First-principles data

Crystal	Space group	System	Functional	Result
BaYCuSe3	Cmcm	gap: HSE06, wavelength: 589, thickness: 500	an independent-particle absorption spectrum (r2SCAN+rVV10, shifted to HSE06's gap)	calculated height of the onset of absorption above the band gap 0.72 eV; spread of the onset of absorption between polarisations 0.44 eV; absorption coefficient at 589 nm 0.00 per μm; limiting solar efficiency of a film 500 nm thick 9.1 %; refractive index at 589 nm 2.76; birefringence at 589 nm 0.089
Sc3AlHf3O12	R3, rhombohedral	-	PBE	net magnetic moment 0.0 μB/atom
Cs2KScBr6	Fm-3m	-	DD-r2SCANH with spin-orbit coupling	excess of the least direct gap over the band gap by DD-r2SCANH 0.00 eV
Hf3VNi2Si4	Cm, monoclinic	-	r2SCAN	density 9.15 g/cm³; cohesive energy 5.96 eV/atom; states at Fermi level 0.49 per eV per atom
bismuth monotelluride (BiTe)	Fm-3m, cubic	-	PBE	net magnetic moment 0.0 μB/atom
Ba8PdTe5O24	R3m, rhombohedral	-	r2SCAN	lead of parallel spins over the best other order -91 meV per magnetic atom
Cs6TeI2	Fm-3m	-	PBE	calculated least direct gap 0.28 eV
TaRh2Zn	Fm-3m, cubic	-	r2SCAN	centre of the filled Rh d states -3.60 eV